| Crystal | Symmetry | Case | Method | Result | measured |
|---|---|---|---|---|---|
| Ga3Al3TeSe2S3 | P31m | -2% biaxial strain in the (0001) plane | rVV10 | lowest zone-centre optic mode frequency (negative when imaginary) 64.45 cm⁻¹ | - |
| CdSiP2 | I-42d | - | r2SCAN meta-GGA | lowest zone-centre optic mode frequency (negative when imaginary) 69.37 cm⁻¹; lattice thermal conductivity (κxx + κyy + κzz)/3 at 300 K 12.87 W/(m K); in-plane (⊥ c) lattice thermal conductivity at 300 K 13.21 W/(m K); κph ∥ c at 300 K 12.19 W/(m K); Tr(κL)/3 at 300 K with zero isotopic mass variance 13.25 W/(m K) | thermal conductivity = 13.6 W/(m K) (chalcopyrite, single crystal) |